- PdNi in Pmmn, (001) surface, 21.6 Å film: vdW-DF-cx magnetic moment per atom 0.53 Bohr magnetons per atom
- Zr2VCoH6 in Amm2, (010) surface, 3.6 Å thick layer: DFT-PBE magnetic moment per atom 0.18 Bohr magnetons per atom
- CoFe in Cmme, (010) surface, 5.9 Å thick layer: DFT-PBEsol magnetic moment per atom 2.18 Bohr magnetons per atom
- CoNi3O6 in R3: hybrid DFT (HSE06) magnetic moment per atom 0.30 Bohr magnetons per atom
- MnPt3, film with its surfaces parallel to the (111) planes, film thickness ~9 Å: DFT-PBE magnetic moment per atom 1.10 Bohr magnetons per atom
- FeNi3B4 in Amm2, (010) surface, 7.1 Å thick layer: DFT-PBEsol magnetic moment per atom 0.13 Bohr magnetons per atom
- NiTi2, (111) film, about 10 Å thick, with Ta for the outermost Ti: DFT-PBE magnetic moment per atom 0.32 Bohr magnetons per atom
- CoAg in R-3m: DFT-PBE magnetic moment per atom 0.88 Bohr magnetons per atom